Computed values

## Ge2HgNiY (#119), +0.75% biaxial strain in the (001) plane
r²SCAN-L results
atomic volume: 19 A^3/atom